Computed values

Task: estimate the LAK on r²SCAN geometries result for a Zn atom (bonded to 4 O; 3.19 Å from the defect) at an O vacancy (charge 0; the missing O was bonded to 2 In and 2 Zn; nearest metals Zn at 1.8 Å, In at 2.2 Å, In at 2.2 Å, Zn at 2.4 Å and Zn at 3.1 Å) in amorphous In-Zn oxide (In:Zn = 1:3) (remark: such values missed their lab check; a learned potential made the glass; it may ionize in a larger cell).
Answer: ⁶⁷Zn C_Q 24.6 MHz

Task: estimate the HSE06 on r²SCAN geometries result for a Zn atom (neighbours O at 1.97, 2.09, 2.12 and 2.21 Å; H at 1.64 Å; nearest metal In at 2.79 Å; 1.64 Å from the defect) at interstitial H (charge -1; as H on metal; nearest metals Zn at 1.6 Å, In at 1.9 Å, Ga at 2.8 Å, In at 2.9 Å and Ga at 3.0 Å) in amorphous In-Ga-Zn oxide (In:Ga:Zn = 4:1:1) (remark: such values missed their lab check; a learned potential made the glass; usually not the lowest form at this charge; includes a lasting rearrangement of the glass).
Answer: ⁶⁷Zn C_Q 29.9 MHz and EFG tensor asymmetry 0.86

Task: estimate the r²SCAN result for a Zn atom (with a share of the trapped electrons; neighbours O at 1.98, 1.98 and 2.12 Å; nearest metal Zn at 2.50 Å; 2.16 Å from the defect) at an O vacancy holding one H (charge -1; as H on metal; the missing O was bonded to 1 In and 3 Zn; nearest metals Zn at 2.2 Å, Zn at 2.2 Å, Zn at 2.2 Å, In at 2.3 Å and Zn at 2.7 Å) in amorphous In-Zn oxide (In:Zn = 1:1) (remark: such values missed their lab check; a learned potential made the glass; it may ionize in a larger cell; metals trap two of the electrons, and in HSE06 such forms are almost never as stable as charge +1).
Answer: ⁶⁷Zn C_Q 20.0 MHz and EFG tensor asymmetry 0.33

Q: What does LAK on r²SCAN geometries give for a Zn atom (bonded to 4 O; 3.39 Å from the defect) at an O vacancy (charge 0; the missing O was bonded to 1 In and 3 Zn; nearest metals Zn at 1.5 Å, Zn at 1.7 Å, Zn at 1.8 Å, In at 2.8 Å and In at 2.9 Å) in amorphous indium zinc oxide with an atomic In:Zn ratio of 1:2 (remark: such values missed their lab check; a learned potential made the glass)?
A: The ⁶⁷Zn C_Q is 16.8 MHz.